{"formula": "CH2CHCHCH2_ads on rhodium (111)", "xc": "detailed balance with unit sticking on optB88-vdW//rev-vdW-DF2", "remark": "the same calculation in rev-vdW-DF2 missed its lab check on binding energies", "log10 of the desorption rate constant in s⁻¹ at 200 °C": -5.2, "log10 of the desorption rate constant in s⁻¹ at 300 °C": -1.1, "log10 of the desorption rate constant in s⁻¹ at 400 °C": 1.6}
{"formula": "CH3/C49-TiSi2(021) (Si-terminated, a < c < b)", "xc": "detailed balance with unit sticking on RPBE//rev-vdW-DF2", "remark": "the same calculation in rev-vdW-DF2 missed its lab check on binding energies", "log10 of the desorption rate constant in s⁻¹ at 200 °C": -5.2, "log10 of the desorption rate constant in s⁻¹ at 300 °C": -1.4, "log10 of the desorption rate constant in s⁻¹ at 400 °C": 1.2}
{"formula": "HCHO_ads on ruthenium (10-11)", "xc": "detailed balance with unit sticking on r2SCAN+rVV10//rev-vdW-DF2", "remark": "the same calculation in rev-vdW-DF2 missed its lab check on binding energies", "log10 of the desorption rate constant in s⁻¹ at 200 °C": -6.1, "log10 of the desorption rate constant in s⁻¹ at 300 °C": -2.0, "log10 of the desorption rate constant in s⁻¹ at 400 °C": 0.9}
{"formula": "surface-bound AlH(CH3)Cl on aluminum-terminated RuAl(100)", "xc": "detailed balance with unit sticking on optB88-vdW//rev-vdW-DF2", "remark": "the same calculation in rev-vdW-DF2 missed its lab check on binding energies", "log10 of the desorption rate constant in s⁻¹ at 200 °C": -5.5, "log10 of the desorption rate constant in s⁻¹ at 300 °C": -1.4, "log10 of the desorption rate constant in s⁻¹ at 400 °C": 1.4}
{"formula": "CH2C(OH)CHCO_ads on platinum (111)", "xc": "detailed balance with unit sticking on r2SCAN+rVV10//rev-vdW-DF2", "remark": "the same calculation in rev-vdW-DF2 missed its lab check on binding energies", "log10 of the desorption rate constant in s⁻¹ at 200 °C": -15.8, "log10 of the desorption rate constant in s⁻¹ at 300 °C": -9.7, "log10 of the desorption rate constant in s⁻¹ at 400 °C": -5.4}
{"formula": "CH2CCH2 adsorbed on the Si-terminated (112) surface of tetragonal WSi2", "xc": "detailed balance with unit sticking on r2SCAN+rVV10//rev-vdW-DF2", "remark": "the same calculation in rev-vdW-DF2 missed its lab check on binding energies", "log10 of the desorption rate constant in s⁻¹ at 200 °C": -5.0, "log10 of the desorption rate constant in s⁻¹ at 300 °C": -1.0, "log10 of the desorption rate constant in s⁻¹ at 400 °C": 1.8}
{"formula": "surface-bound SiI3CH3 on silicon-terminated Mo3Si(110)", "xc": "detailed balance with unit sticking on optB88-vdW//rev-vdW-DF2", "remark": "the same calculation in rev-vdW-DF2 missed its lab check on binding energies", "log10 of the desorption rate constant in s⁻¹ at 200 °C": -5.0, "log10 of the desorption rate constant in s⁻¹ at 300 °C": -1.2, "log10 of the desorption rate constant in s⁻¹ at 400 °C": 1.5}
{"formula": "Co(CO)3(NO) on Al/Co-terminated CoAl(110)", "xc": "detailed balance with unit sticking on optB88-vdW//rev-vdW-DF2", "remark": "the same calculation in rev-vdW-DF2 missed its lab check on binding energies; some starts fell apart, so it may be short-lived", "log10 of the desorption rate constant in s⁻¹ at 200 °C": -11.9, "log10 of the desorption rate constant in s⁻¹ at 300 °C": -6.6, "log10 of the desorption rate constant in s⁻¹ at 400 °C": -3.0}
{"formula": "AlH2(MeCp) adsorbed on Al/Sc-terminated Al3Sc(111)", "xc": "detailed balance with unit sticking on RPBE//rev-vdW-DF2", "remark": "the same calculation in rev-vdW-DF2 missed its lab check on binding energies; some starts fell apart, so it may be short-lived", "log10 of the desorption rate constant in s⁻¹ at 200 °C": 8.5, "log10 of the desorption rate constant in s⁻¹ at 300 °C": 10.2, "log10 of the desorption rate constant in s⁻¹ at 400 °C": 11.3}
{"formula": "BBr3_ads on tungsten (110)", "xc": "detailed balance with unit sticking on rev-vdW-DF2", "remark": "this method missed its lab check on binding energies; some starts fell apart, so it may be short-lived", "log10 of the desorption rate constant in s⁻¹ at 200 °C": 8.7, "log10 of the desorption rate constant in s⁻¹ at 300 °C": 10.0, "log10 of the desorption rate constant in s⁻¹ at 400 °C": 10.8}
{"formula": "H2 on Co/Si-terminated CoSi2(110)", "xc": "detailed balance with unit sticking on optB88-vdW//rev-vdW-DF2", "remark": "the same calculation in rev-vdW-DF2 missed its lab check on binding energies", "log10 of the desorption rate constant in s⁻¹ at 200 °C": 11.6, "log10 of the desorption rate constant in s⁻¹ at 300 °C": 12.1, "log10 of the desorption rate constant in s⁻¹ at 400 °C": 12.4}
{"formula": "BH2Cl adsorbed on Mo(321)", "xc": "detailed balance with unit sticking on optB88-vdW//rev-vdW-DF2", "remark": "the same calculation in rev-vdW-DF2 missed its lab check on binding energies; some starts fell apart, so it may be short-lived", "log10 of the desorption rate constant in s⁻¹ at 200 °C": -9.4, "log10 of the desorption rate constant in s⁻¹ at 300 °C": -4.8, "log10 of the desorption rate constant in s⁻¹ at 400 °C": -1.6}
{"formula": "atomic F adsorbed on Ni-terminated δ-Ni2Si(100) (axes b < a < c)", "xc": "detailed balance with unit sticking on r2SCAN+rVV10//rev-vdW-DF2", "remark": "the same calculation in rev-vdW-DF2 missed its lab check on binding energies", "log10 of the desorption rate constant in s⁻¹ at 200 °C": -33.9, "log10 of the desorption rate constant in s⁻¹ at 300 °C": -25.5, "log10 of the desorption rate constant in s⁻¹ at 400 °C": -19.6}
{"formula": "CH3CH2CH3 adsorbed on tetragonal MoSi2(110) with mixed Mo/Si termination", "xc": "detailed balance with unit sticking on optB88-vdW//rev-vdW-DF2", "remark": "the same calculation in rev-vdW-DF2 missed its lab check on binding energies", "log10 of the desorption rate constant in s⁻¹ at 200 °C": 9.9, "log10 of the desorption rate constant in s⁻¹ at 300 °C": 10.7, "log10 of the desorption rate constant in s⁻¹ at 400 °C": 11.3}
{"formula": "Al(CH3)Br2* on γ-TiAl(110) with Al termination", "xc": "detailed balance with unit sticking on RPBE//rev-vdW-DF2", "remark": "the same calculation in rev-vdW-DF2 missed its lab check on binding energies; some starts fell apart, so it may be short-lived", "log10 of the desorption rate constant in s⁻¹ at 200 °C": 7.5, "log10 of the desorption rate constant in s⁻¹ at 300 °C": 9.2, "log10 of the desorption rate constant in s⁻¹ at 400 °C": 10.3}
{"formula": "Al(Me-amd)(CH3)2 adsorbed on Cu(111)", "case": "Me-amd: N,N'-dimethylacetamidinate", "xc": "detailed balance with unit sticking on optB88-vdW//rev-vdW-DF2", "remark": "the same calculation in rev-vdW-DF2 missed its lab check on binding energies", "log10 of the desorption rate constant in s⁻¹ at 200 °C": 9.8, "log10 of the desorption rate constant in s⁻¹ at 300 °C": 11.6, "log10 of the desorption rate constant in s⁻¹ at 400 °C": 12.9}